We ran DFT (r2SCAN) on Sr2AsI in R-3m and found that its density is 4.33 g/cm³, its energy relative to competing phases is -60 meV atom⁻¹ and its crystal binding energy relative to isolated atoms is 3.63 eV per atom.